Simulation summary

## Zn2SnO4 (P4122) with W on 12.5% of the Sn sites (1.5×10²¹ cm⁻³), periodic array of neutral dopants, at the undoped r2SCAN lattice, no spin-orbit coupling
LAK on r2SCAN geometries results
remark: the same calculation in HSE06 missed its lab check; dopant states pin the Fermi level, so the carrier count is an estimate
c-axis optical effective mass of the undoped host at the same electron density in the rigid-band approximation: 0.304 mₑ
rigid-band optical mass m*_opt perpendicular to c of the undoped crystal at matched electron density: 0.299 mₑ